- clean Rh(111) surface, band of the symmetric C-H stretch of CH3 bonded to three Rh (one mode per cell) at the reacting site after the step InMe3 → InMe2* + Me*, 1.0 nm² surface cell: DFT-PBEsol (remark: the product may have lower forms) average bond length for the stretching mode 1.137 angstrom